Relaxed structures from a DFT study of the reaction N-H* + Ta(OEt)5 → N-Ta(OEt)4* + EtOH (first ligand exchange) on β-Si3N4(0001) with 6.0 NH2 and 6.0 NH per nm²

They can include metastable forms, forms that only their symmetry keeps from distorting, and reference structures, such as a clean host or a free molecule. Many lattices were held, and may come from another functional. Learned potentials proposed many of the starting structures, and made any amorphous part.

A slab (8 C, 64 H, 69 N, 4 O, 45 Si and 1 Ta atoms), relaxed in r2SCAN+rVV10 with the first 60 atoms held:
191
Lattice="13.1581 0 0 -6.5791 11.3953 0 0 0 27.5" pbc="T T F"
H 10.907 0.976 6
H 6.859 1.361 6
H 1.971 1.461 6
H 4.328 4.775 6
H 0.28 5.159 6
H 8.55 5.26 6
H -2.251 8.573 6
H 6.859 8.958 6
H 1.971 9.058 6
H 4.546 1.866 6.36
H -0.657 2.727 6.36
H 9.269 3.005 6.359
H -2.033 5.664 6.36
H 5.922 6.525 6.36
H 2.689 6.803 6.359
H 4.546 9.463 6.36
H -0.657 10.323 6.36
H -3.89 10.602 6.359
N 8.772 0 7.197
Si 10.487 0.212 7.197
Si 7.731 1.379 7.197
Si 1.52 2.207 7.197
N -0.203 2.392 7.197
N 4.609 2.426 7.197
N 8.752 2.779 7.197
N 2.193 3.798 7.197
Si 3.908 4.011 7.197
Si 1.152 5.177 7.197
Si 8.099 6.006 7.197
N -1.97 6.225 7.197
N 6.376 6.191 7.197
N 2.173 6.577 7.197
N -4.386 7.597 7.197
Si -2.672 7.809 7.197
Si 7.731 8.975 7.197
Si 1.52 9.804 7.197
N -0.203 9.989 7.197
N 4.609 10.023 7.197
N -4.406 10.375 7.197
N 4.386 0 8.649
N 10.985 1.02 8.649
N 1.97 1.372 8.649
N 6.783 1.406 8.649
Si 5.059 1.591 8.649
Si -1.152 2.42 8.649
Si 9.251 3.586 8.649
N -2.193 3.799 8.649
N 4.406 4.818 8.649
N 0.203 5.205 8.649
N 8.549 5.171 8.649
Si -1.52 5.389 8.649
Si 5.427 6.218 8.649
Si 2.672 7.384 8.649
N 4.386 7.597 8.649
N -2.173 8.617 8.649
N 1.97 8.969 8.649
N 6.782 9.003 8.649
Si 5.059 9.188 8.649
Si -1.152 10.017 8.649
Si -3.908 11.183 8.649
N 8.772 -0.001 10.127
Si 10.493 0.201 10.101
Si 7.739 1.391 10.102
Si 1.506 2.208 10.102
N -0.219 2.393 10.095
N 4.617 2.413 10.095
N 8.762 2.792 10.095
N 2.193 3.799 10.132
Si 3.914 3.998 10.101
Si 1.159 5.188 10.101
Si 8.087 6.007 10.102
N -1.961 6.212 10.094
N 6.362 6.188 10.093
N 2.183 6.588 10.093
N -4.386 7.597 10.13
Si -2.666 7.798 10.102
Si 7.739 8.988 10.101
Si 1.504 9.805 10.098
N -0.22 9.989 10.094
N 4.616 10.009 10.095
N -4.401 10.391 10.095
Si 2.674 7.399 11.549
N 4.382 0.003 11.645
N 10.994 1 11.554
N 1.951 1.378 11.558
N 6.796 1.424 11.554
Si 5.078 1.588 11.557
Si -1.161 2.408 11.559
Si 9.248 3.602 11.557
N -2.191 3.799 11.648
N 4.411 4.8 11.555
N 0.218 5.225 11.557
N 8.534 5.176 11.555
Si -1.505 5.387 11.556
Si 5.421 6.202 11.555
N 4.39 7.594 11.646
N -2.172 8.602 11.555
N 1.949 8.967 11.552
N 6.795 9.017 11.555
Si 5.076 9.182 11.554
Si -1.17 10.008 11.553
Si -3.915 11.201 11.557
N -0.156 2.422 12.942
N 4.574 2.453 12.942
N 8.751 2.73 12.939
N 6.424 6.215 12.938
N -2.017 6.254 12.936
N 2.199 6.52 12.947
N -0.165 10.022 12.93
N 4.555 10.045 12.934
N -4.408 10.325 12.941
Si 10.474 0.226 13.015
Si 7.72 1.369 13.022
Si 1.539 2.211 13.022
Si 3.904 4.019 13.017
Si 1.146 5.159 13.017
Si 8.12 6.007 13.02
Si -2.681 7.827 13.021
Si 7.723 8.961 13.018
Si 1.526 9.828 12.997
N 8.771 0.004 13.151
N 2.198 3.801 13.178
N 8.77 7.598 13.177
H 4.172 1.82 13.634
H 9.505 2.684 13.626
H -0.502 3.088 13.634
H -2.427 5.622 13.625
H 3.002 6.383 13.57
H 6.086 6.9 13.616
H -3.645 10.27 13.618
H -0.512 10.681 13.629
H 4.2 9.415 13.65
H 1.886 7.916 14.16
N 10.907 1.107 14.432
N 6.749 1.272 14.437
N 2.107 1.381 14.429
N 4.331 4.943 14.417
N 0.145 5.114 14.425
N 8.679 5.178 14.429
N -2.261 8.721 14.435
N 1.973 8.922 14.408
N 6.718 8.885 14.426
H -0.505 5.886 14.513
H 1.798 0.426 14.555
H 11.89 1.297 14.578
H 6.098 2.017 14.64
H 8.363 4.228 14.57
H 5.311 5.147 14.561
H 6.078 9.651 14.591
H -1.288 8.894 14.653
H 10.472 0.727 15.264
H 7.243 0.946 15.262
H 2.019 1.913 15.286
H 3.877 4.653 15.273
H 0.688 5.023 15.276
H 8.63 5.718 15.284
H -2.744 8.406 15.268
H 7.214 8.636 15.273
H -1.508 11.01 16
H 4.518 7.647 16.123
H 9.221 2.285 16.311
Ta 1.701 9.206 16.313
O -0.179 9.581 16.61
O 1.958 11.102 16.629
O 1.387 7.4 16.823
H -0.966 6.083 16.881
C -1.018 10.669 16.921
C 4.321 7.967 17.159
O 3.458 9.088 17.161
H 6.173 0.108 17.296
C 8.997 1.965 17.332
H 10.369 0.282 17.365
H 6.096 9.172 17.35
C 9.301 0.492 17.522
H 7.942 2.171 17.535
H 1.368 5.518 17.601
H -2.68 9.452 17.567
H 3.834 7.122 17.669
C -0.578 6.434 17.841
C 0.938 6.509 17.811
H 6.315 7.471 17.82
C 5.624 8.32 17.847
C -2.062 10.271 17.945
H 9.603 2.565 18.017
H -1.002 7.419 18.042
H -2.718 11.117 18.168
H 9.076 0.19 18.554
H -0.905 5.739 18.62
H 1.325 6.822 18.791
H 5.449 8.593 18.891
H -1.594 9.942 18.878
